Computed values

With HSE06, we obtain for Ruddlesden–Popper KLaTiO₄ an electronic dielectric constant of 3.90, an optical refractive index of 1.97, an optical anisotropy Δn of 0.072, a reflectance in the transparent region below the gap of 0.107 and an electronic polarizability of 11.7 Å³ per formula unit. With r2SCAN, we obtain for LaZn₂PN₄ (space group No. 121) an electronic dielectric constant of 6.28, a lattice contribution to the static dielectric constant of 10.5, an optical refractive index of 2.51, an optical anisotropy Δn of 0.108, a reflectance in the transparent region below the gap of 0.185 and an electronic polarizability of 14.5 Å³ per formula unit. Calculations on nickel trifluoride (NiF₃) (space group No. 148) with PBEsol+U yield an electronic dielectric constant of 4.71, a lattice contribution to the static dielectric constant of 2.04, an optical refractive index of 2.17, an optical anisotropy Δn of 0.093, a reflectance in the transparent region below the gap of 0.136 and an electronic polarizability of 5.75 Å³ per formula unit. With HSE06, we obtain for Ba₃O₂S (space group No. 164) an electronic dielectric constant of 4.03, an optical refractive index of 2.01, an optical anisotropy Δn of 0.001, a reflectance in the transparent region below the gap of 0.112 and an electronic polarizability of 17.8 Å³ per formula unit.